DFT results

At the SevenNet-l3i5 (machine-learned potential) level, the (001) surface of Fe3Si4 (C2/m) (8.9 Å film) shows a surface energy of 2.2 J/m2.
At the r2SCAN+SOC level, a Mg3Ru2PtSn3(10-10) slab (P-62m) (19.4 Å film) shows a work function of 4.2 eV.
At the DFT-PBEsol level, Fe2RuB3 (R32) shows a calculated band gap of 0.0 eV.
According to hybrid DFT (HSE06), a neutral Sn-on-Sb antisite defect in a sheet of SnBiSbTe4 (28-atom cell) has a calculated widest gap near the Fermi level of 0.686 eV, a net spin moment of the cell of 1 μB and a largest spin moment on one atom of 0.103 μB.
At the OFR2 level, a Zr2TiGe2(101) slab (P4/mbm) (11.6 Å film) (remark: doubtful: it includes the strain energy of another functional's geometry) shows a surface energy of 2.2 J/m2.
According to DD-RSH-CAM, Ge incorporated on the S sublattice in 1T-hafnium disulfide (P-3m1) (5.56% Ge) (remark: doubtful) has a net spin moment of the cell of 0.500 μB and a largest spin moment on one atom of 0.143 μB.
According to vdW-DF-C09, Sr3LaMgIn3 (R3m) (remark: doubtful: it includes the strain energy of another functional's geometry) has a formation energy of -0.4 eV/atom.
According to DFT-PBEsol, an α-calcium fluoride(311) slab (11.4 Å film) has an electron affinity of 1.4 eV.
At the DFT (r2SCAN) level, Pd incorporated on the Pt sublattice (next to 4 Mn, 6 Ni and 2 Pt) in MnFePt2Ni4 (Pmm2) (1 in 8) shows a density of states within about 0.4 eV of the Fermi level of 0.500 states/eV per atom, a spin polarisation near the Fermi level of -37.00 %, a net spin moment of the cell of 42.79 μB and a largest spin moment on one atom of 3.927 μB.
At the PBEsol+SOC level, Ti2V3Mo2 (C2/m) shows a density of states within about 0.4 eV of the Fermi level of 1.398 states/eV per atom.
At the DFT-PBEsol level, Mo incorporated on the Zr sublattice in Zr2Fe2In (P4/mbm) (1 in 12) shows a lattice constant a of 7.077 Å, a lattice constant c of 3.340 Å, a mean distance from the doped site to its 6 nearest neighbours of 2.560 Å and a change in volume per atom of -1.506 %.
At the rVV10 level, Sc substituting for Te in hexagonal GaTe (P63/mmc) (1 in 16) shows a substitution energy of 1.4 eV.
At the r2SCAN+rVV10 level, Mo3ReS6Te2 (Pmm2) shows a density of states within about 0.4 eV of the Fermi level of 0.253 states/eV per atom.
According to PET-OMAD-S+D3(BJ) (machine-learned potential), ordered Rb0.5K0.5Cl (Fm-3m) has a formation energy of -2.1 eV/atom.
At the N12 level, Mg2Hg5Te7 (Cm) shows a calculated gap between filled and empty levels of 0.000 eV.
According to hybrid DFT (HSE06), Ag incorporated on the Sc sublattice in thortveitite-type scandium pyrogermanate (12.5% Ag) has a calculated widest gap near the Fermi level of 3.674 eV and a calculated gap between filled and empty levels of 1.917 eV.
According to DFT (r2SCAN), Ti2TaW3N6 (Pmm2) has a density of states within about 0.4 eV of the Fermi level of 0.206 states/eV per atom.
According to DFT (r2SCAN), a Ga2AlNP2(100) slab (I-4m2) (3.6 Å film) has a surface energy of 0.7 J/m2.
At the r2SCAN+SOC level, a TaIr5(100) slab (Cmmm) (5.8 Å film) shows a density of states within about 0.2 eV of the Fermi level of 1.055 states/eV per atom.
At the r2SCAN+rVV10 level, Br incorporated on the Te sublattice in TaSiTe (P4/nmm) (1 in 8) shows a lattice constant a of 3.503 Å, a lattice constant c of 10.17 Å, a mean distance from the doped site to its 4 nearest neighbours of 2.855 Å and a change in volume per atom of -0.569 %.
At the WC level, Ta4InC2P (P-6m2) shows a density of states within about 0.4 eV of the Fermi level of 0.371 states/eV per atom.
According to DFT (r2SCAN), Cu incorporated on the Al sublattice in CsCl-type PdAl (1 in 16) (remark: doubtful) has a substitution energy of 0.8 eV.
According to evGW0@r2SCAN, SrZnOTe (P63mc) has a calculated widest gap near the Fermi level of 3.159 eV and a calculated gap between filled and empty levels of 3.159 eV.
At the optPBE-vdW level, Y4Co2Ni6SiGe7 (I-42m) shows a density of states within about 0.4 eV of the Fermi level of 0.548 states/eV per atom, a spin polarisation near the Fermi level of -0.57 % and a largest spin moment on one atom of 0.706 μB.